Simulation summary

In₂Al in Fddd, (010) slab, 7.2 Å film / r²SCAN / nearest-neighbor distance averaged over all atoms 2.912 angstrom / slab thickness between the outermost nuclei 5.592 angstrom / minimum atomic pair distance r_min 2.744 angstrom
Rh₂Sn in Pnma, (110) slab, 8.4 Å film / r²SCAN / nearest-neighbor distance averaged over all atoms 2.628 angstrom / slab thickness between the outermost nuclei 7.422 angstrom / minimum atomic pair distance r_min 2.566 angstrom
ScZrZn3 in Cmcm, (010) surface, 12.7 Å film / r²SCAN / nearest-neighbor distance averaged over all atoms 2.631 angstrom / slab thickness between the outermost nuclei 10.59 angstrom / minimum atomic pair distance r_min 2.444 angstrom
NbMo, (110)-oriented film, about 9 Å thick, with Ta for the outermost Nb / GGA-PBEsol / nearest-neighbor distance averaged over all atoms 2.667 angstrom / thickness t measured between outermost atomic centres 6.756 angstrom / substituent–host nearest-neighbor distance in the film 2.731 angstrom
Cd₄ZnTe₅ in I4̄, (100) slab, 20.2 Å film / HSE / nearest-neighbor distance averaged over all atoms 2.722 angstrom / slab thickness between the outermost nuclei 19.91 angstrom / minimum atomic pair distance r_min 2.564 angstrom
Zr₂VC in P6₃/mmc, (101̄0) slab, 11.1 Å film / r²SCAN (remark: doubtful) / nearest-neighbor distance averaged over all atoms 2.313 angstrom / slab thickness between the outermost nuclei 9.700 angstrom / minimum atomic pair distance r_min 2.187 angstrom
RhNi3, (100) film, about 8 Å thick ({0001} on the underlying hexagonal axes), with Pd for the outermost Ni / GGA-PBEsol / nearest-neighbor distance averaged over all atoms 2.497 angstrom / thickness t measured between outermost atomic centres 6.641 angstrom / substituent–host nearest-neighbor distance in the film 2.526 angstrom
Fe₂Ir₅Ni₂, (001)-oriented film, about 11 Å thick (on the ordered crystal's own axes), with Mn for the outermost Fe / GGA-PBEsol / nearest-neighbor distance averaged over all atoms 2.559 angstrom / thickness t measured between outermost atomic centres 9.340 angstrom / substituent–host nearest-neighbor distance in the film 2.634 angstrom
Ru₃Al₂B₂ in Cmmm, (100) slab, 4.5 Å film / r²SCAN / nearest-neighbor distance averaged over all atoms 2.198 angstrom / slab thickness between the outermost nuclei 3.180 angstrom / minimum atomic pair distance r_min 1.894 angstrom
InGaTe, (112̄0)-oriented film, about 8 Å thick, with Sc for the outermost In / GGA-PBEsol / nearest-neighbor distance averaged over all atoms 2.785 angstrom / thickness t measured between outermost atomic centres 8.000 angstrom / substituent–host nearest-neighbor distance in the film 2.801 angstrom
MgHfNiZn in F-43m, (110) surface, 8.9 Å film / r²SCAN / nearest-neighbor distance averaged over all atoms 2.607 angstrom / slab thickness between the outermost nuclei 6.977 angstrom / minimum atomic pair distance r_min 2.520 angstrom
Ag₂Ga₂SSe₃ in C2, (100) slab, 5.4 Å film / HSE / nearest-neighbor distance averaged over all atoms 2.332 angstrom / slab thickness between the outermost nuclei 6.040 angstrom / minimum atomic pair distance r_min 2.255 angstrom